First-principles data

formula & system & functional & remark & electric quadrupole coupling constant C_Q of the O-17 nucleus [MHz] & η_Q \\
\hline
amorphous InGaZnO₄ quenched at 270 K/ps & O atom (neighbours Ga at 1.82 Å (which has 4 O), In at 2.10 Å (5 O), In at 2.25 Å (6 O); 2.72 Å from the defect) at interstitial H (charge -1; as H on metal; nearest metals In at 1.8 Å, In at 1.9 Å, In at 2.6 Å, Zn at 3.2 Å and In at 3.6 Å) & HSE06 on r2SCAN geometries & such values missed their lab check; a learned potential made the glass; usually not the lowest form at this charge & 4.08 & 0.35 \\